Calculated properties

1. CuGaO6Sc2Zn in P2/m, #10: r2SCAN modulus of elasticity in shear 53 GPa, elastic modulus 144 GPa